DFT results

crystal	symmetry	system	functional	remark	result
cubic Ba₂ScAsO₆	Fm3̄m	As-site Ge (GeAs), site fraction 1/4	DFT-PBEsol	doubtful	total spin moment per cell 0.290 μ_B; maximum spin magnetic moment on a single atom 0.025 μ_B
Ga3Al4BN8	Cm	neutral B interstitial, 48-atom cell	EV93	-	total spin moment per cell 1 μ_B; maximum spin magnetic moment on a single atom 0.274 μ_B
cubic nickel	Fm3̄m	substitutional Nb impurity (NbNi), site fraction 1/27	r2SCAN+rVV10	doubtful	total spin moment per cell 16.77 μ_B
delafossite CuGaO2	R-3m	Pd substituting for Cu, 25% Pd	PBEsol+U	-	total spin moment per cell 1 μ_B; maximum spin magnetic moment on a single atom 0.381 μ_B